1. Hf2CN [P-3m1, No. 164], (10-10) surface plane, 8.2 Å thick film: r2SCAN+SOC density of states within about 0.2 eV of the Fermi level 0.529 states/eV per atom
2. Pt2Ga3, (0001) film, thickness of about 10 Å, with substitution of the outermost Ga by Al: PBE density of states within about 0.2 eV of the Fermi level 0.173 states/eV per atom
3. MnP-type IrSi [Pnma], (001) surface, 6.3 Å film: PBE density of states within about 0.2 eV of the Fermi level 0.470 states/eV per atom
4. RuCoGeSi [P21]: PBEsol density of states within about 0.2 eV of the Fermi level 0.489 states/eV per atom, spin polarisation near the Fermi level -20.38 %, largest spin moment on one atom 0.705 μB
5. LaOs2Si2 [I4/mmm, No. 139], (100) surface plane, 6.3 Å thick film: PBEsol density of states within about 0.2 eV of the Fermi level 0.853 states/eV per atom
6. MoN [P6_3/mmc, No. 194]: PBE density of states within about 0.2 eV of the Fermi level 0.397 states/eV per atom
7. CaF2-type CoSi2, (111) surface plane, 18.4 Å thick film: RPBE density of states within about 0.2 eV of the Fermi level 0.475 states/eV per atom
8. sederholmite (NiSe), (10-10) surface plane, 9.5 Å thick film: r²SCAN density of states within about 0.2 eV of the Fermi level 0.596 states/eV per atom
9. L12 PdCu3 [Pm-3m], (111) surface, 6.4 Å film: PW91 (remark: doubtful) density of states within about 0.2 eV of the Fermi level 0.357 states/eV per atom
10. NiCu, (101) film, approximately 8 Å thick, {111} in cubic notation, with silver replacing the outermost copper: LDA (remark: doubtful) density of states within about 0.2 eV of the Fermi level 1.233 states/eV per atom
11. SrCdSi3 [I4mm], (100) surface, 4.6 Å film: revPBE+D3(BJ) (remark: doubtful) density of states within about 0.2 eV of the Fermi level 0.389 states/eV per atom
12. CoPtNi [P4/nmm, No. 129], (100) surface plane, 6.6 Å thick film: PBE density of states within about 0.2 eV of the Fermi level 1.330 states/eV per atom, spin polarisation near the Fermi level -69.33 %, largest spin moment on one atom 1.994 μB
13. LiCu2P2 [I4/mmm, No. 139], (100) surface plane, 5.8 Å thick film: PBE density of states within about 0.2 eV of the Fermi level 0.178 states/eV per atom
14. diamond-cubic Ge [Fd-3m]: PBE (remark: doubtful) density of states within about 0.2 eV of the Fermi level 0.015 states/eV per atom
15. Sn, (001) film, thickness of about 9 Å, with substitution of the outermost Sn by Si: PBEsol density of states within about 0.2 eV of the Fermi level 0.476 states/eV per atom
16. alpha-Ta, (110) surface plane, 13.9 Å thick film: LDA density of states within about 0.2 eV of the Fermi level 1.274 states/eV per atom